First-principles data

BV₂ [I4/mcm] | DFT-r2SCAN | formation energy -0.61 eV per atom